* LiIrSe2 (P-3m1, no. 164), external pressure of 4 GPa: HSE06 calculated energy band gap 1.49 eV
* GeMg3O4 (R-3m, no. 166): HSE06 calculated energy band gap 2.63 eV
* NbPt3 (Pmmn): PBEsol calculated energy band gap 0.00 eV
* Au2CuGe4 (R-3m, no. 166): r2SCAN calculated energy band gap 0.00 eV